First-principles data

formula; system; functional; remark; result
SiO2(101) (α-cristobalite, single SiOH: 4.9 nm⁻²); "surface O atom (bonded to Si, and to Hf of the adsorbate; 0.2 Å below the adsorbate-free surface's top heavy atom) beside the adsorbed product of the step O-H* + HfCp(NMe2)3 → O-Hf(C5H5)(NMe2)2* + HNMe2, surface concentration Γ = 0.61 nm⁻²"; PBEsol ΔSCF on r²SCAN+rVV10 geometries; "its lab check passed, but had no case like this; the product may have lower forms"; "O 1s XPS binding energy referred to the vacuum level of the surface before adsorption and calibrated to a single measured peak 536.56 eV; binding energy offset of the oxygen 1s photoemission peak from the substrate's own peak -1.38 eV"
hydroxylated monoclinic HfO2(001), with 7.6 bridging OH per nm²; "surface O atom (bonded to 2 Hf, and to Hf of the adsorbate; 0.6 Å below the adsorbate-free surface's top heavy atom; one of 2 alike) beside the adsorbed product of the step O-H* + Hf(NEtMe)4 → O-Hf(NEtMe)3* + HNEtMe, coverage 0.95 per nm²"; r²SCAN ΔSCF on r²SCAN+rVV10 geometries; "its lab check passed, but had no case like this; the product may have lower forms"; "O 1s XPS binding energy referred to the vacuum level of the surface before adsorption and calibrated to a single measured peak 534.84 eV; binding energy offset of the oxygen 1s photoemission peak from the substrate's own peak -0.46 eV; initial-state part of BE(O 1s) − BE(substrate O 1s) -0.46 eV; final-state contribution to the O 1s core-level shift relative to the substrate peak 0.00 eV"